First-principles data

## ThSF2 in Pmmn
SevenNet-l3i5 (machine-learned potential) results
shear modulus (Hill average): 39.43 GPa
Young's modulus (Hill average): 106.6 GPa
Poisson's ratio (Hill average): 0.351
longitudinal speed of sound in a polycrystal: 4.744 km/s
transverse speed of sound in a polycrystal: 2.272 km/s
elastic Debye temperature: 299.3 K

## As2Nb in No. 12, C2/m starting geometry
MACE-MPA-0 (machine-learned potential) results
shear modulus (Hill average): 75.55 GPa
Young's modulus (Hill average): 192.3 GPa
Poisson's ratio (Hill average): 0.273
longitudinal speed of sound in a polycrystal: 5.705 km/s
transverse speed of sound in a polycrystal: 3.188 km/s
elastic Debye temperature: 402.6 K

## AuNiS2 in No. 15
MACE-MPA-0 (machine-learned potential) results
shear modulus (Hill average): 23.05 GPa
Young's modulus (Hill average): 62.53 GPa
Poisson's ratio (Hill average): 0.357
longitudinal speed of sound in a polycrystal: 3.705 km/s
transverse speed of sound in a polycrystal: 1.749 km/s
elastic Debye temperature: 225.2 K

## C4Cl3CoO4Pb in No. 146
PET-OMAD-S+D3(BJ) (machine-learned potential) results
shear modulus (Hill average): 3.34 GPa
Young's modulus (Hill average): 8.73 GPa
elastic constant C11: 13.97 GPa
elastic constant C12: 6.87 GPa
elastic constant C13: 2.67 GPa
elastic constant C33: 15.42 GPa

## Cl4I2Rb2Te in No. 87, constrained to the Cs2TeCl4I2 lattice
PET-OMat-S (machine-learned potential) results
shear modulus (Hill average): 2.61 GPa
Young's modulus (Hill average): 6.17 GPa
elastic constant C11: 6.24 GPa
elastic constant C12: 0.44 GPa
elastic constant C13: 2.08 GPa
elastic constant C33: 8.61 GPa

## Hf3Pt in Pm-3n
PET-OMat-S (machine-learned potential) results
shear modulus (Hill average): 41.27 GPa
Young's modulus (Hill average): 112.4 GPa
elastic constant C11: 216.9 GPa
elastic constant C12: 95.12 GPa
elastic constant C44: 31.66 GPa
Poisson's ratio (Hill average): 0.362

## AuCrRh in No. 129
MACE-MPA-0 (machine-learned potential) results
remark: not the ground state
shear modulus (Hill average): 50.33 GPa
Young's modulus (Hill average): 135.4 GPa
elastic constant C11: 224.6 GPa
elastic constant C12: 81.77 GPa
elastic constant C13: 123.0 GPa
elastic constant C33: 211.9 GPa

## Ta2Ir12AlGa in I4/mmm
PET-OMat-S (machine-learned potential) results
shear modulus (Hill average): 150.5 GPa
Young's modulus (Hill average): 384.6 GPa
elastic constant C11: 530.7 GPa
elastic constant C12: 122.0 GPa
elastic constant C13: 220.2 GPa
elastic constant C33: 408.3 GPa

## GaInPSb in No. 17
r²SCAN results
shear modulus (Hill average): 33.10 GPa
Young's modulus (Hill average): 83.67 GPa
Poisson's ratio (Hill average): 0.264
Vickers hardness (empirical estimate): 4.999 GPa
longitudinal speed of sound in a polycrystal: 4.474 km/s
transverse speed of sound in a polycrystal: 2.535 km/s

## chalcopyrite AgAlS2
r²SCAN results
shear modulus (Hill average): 20.51 GPa
Young's modulus (Hill average): 56.12 GPa
energy relative to the Ama2 structure: -112.7 meV/atom
Poisson's ratio (Hill average): 0.368
longitudinal speed of sound in a polycrystal: 5.018 km/s

## FeNi3V2 in No. 123
GGA-PBEsol results
shear modulus (Hill average): 98.84 GPa
Young's modulus (Hill average): 258.0 GPa
elastic constant C11: 409.0 GPa
elastic constant C12: 76.31 GPa
elastic constant C13: 166.4 GPa
elastic constant C33: 352.1 GPa

## Ni3Si2Y in No. 191
MACE-MPA-0 (machine-learned potential) results
shear modulus (Hill average): 85.88 GPa
Young's modulus (Hill average): 214.4 GPa
elastic constant C11: 237.9 GPa
elastic constant C12: 83.99 GPa
elastic constant C13: 89.20 GPa
elastic constant C33: 282.8 GPa

## Ga2In2N5Sc in No. 160
PET-OMat-S (machine-learned potential) results
shear modulus (Hill average): 60.89 GPa
Young's modulus (Hill average): 158.8 GPa
elastic constant C11: 229.3 GPa
elastic constant C12: 87.66 GPa
elastic constant C13: 76.45 GPa
elastic constant C33: 276.5 GPa

## Al4As6BIn in No. 156
GGA-PBEsol results
shear modulus (Hill average): 37.12 GPa
Young's modulus (Hill average): 95.17 GPa
elastic constant C11: 121.4 GPa
elastic constant C12: 48.79 GPa
elastic constant C13: 40.47 GPa
elastic constant C33: 153.8 GPa

## Ge3H10Cl2N2O4 in P-1
MACE-MPA-0+D3(BJ) (machine-learned potential) results
shear modulus (Hill average): 8.51 GPa
Young's modulus (Hill average): 22.49 GPa
Poisson's ratio (Hill average): 0.321

## Co2Pd2Ni3 in C2/m
EAM (force field) results
shear modulus (Hill average): 53.97 GPa
Young's modulus (Hill average): 145.5 GPa
Poisson's ratio (Hill average): 0.348
longitudinal speed of sound in a polycrystal: 4.864 km/s
transverse speed of sound in a polycrystal: 2.347 km/s
elastic Debye temperature: 340.5 K